Computed values

Within DFT (r2SCAN), tetragonal SnIrBa [#129] is found to have a V/N of 28.7 Å3/atom.
monoclinic Co8AgNiPt2 [#10] (under uniaxial strain of -1% in the [010] direction) was studied in DFT (PBEsol), where its cell length a equals 5.172 Å, its cell parameter along the b axis equals 3.526 Å, its lattice parameter c equals 8.185 Å, its ρ_calc equals 12.03 g/cm3, its mean nearest-neighbour distance equals 2.461 Å and its shortest Ag nearest-neighbour distance equals 2.586 Å.
Within r2SCAN+rVV10, trigonal SiSb4Te7 [#164] is found to have a calculated lowest direct band-gap energy E_dir of 0.276 eV.
tetragonal Sn3PdSr [#107] was studied in PET-OMat-S (machine-learned potential), where its VRH shear modulus G equals 14.52 GPa, its polycrystalline Young's modulus (Hill) equals 40.05 GPa, its elastic stiffness coefficient c11 equals 71.76 GPa, its elastic stiffness coefficient c12 equals 43.28 GPa, its elastic stiffness coefficient c13 equals 48.58 GPa and its elastic stiffness coefficient c33 equals 74.19 GPa.
Within optB88-vdW, IrRu7 [Fm-3m] is found to have a V/N of 13.9 Å3/atom.
hexagonal ZrMgS2 [#194] was studied in hybrid DFT (HSE06), where its V/N equals 17.4 Å3/atom.
NiTa2Cl12 [P-1] was studied in DFT (r2SCAN) (remark: doubtful), where its mh* (harmonic average over directions) equals 3.697 mₑ.
Within DFT (PBEsol), trigonal SnSi4C5 [#156] is found to have an incompressibility of 198 GPa.